CuKF$_4$ (space group P4/mbm)
functional: r2SCAN
F p character of the valence band edge: 69 %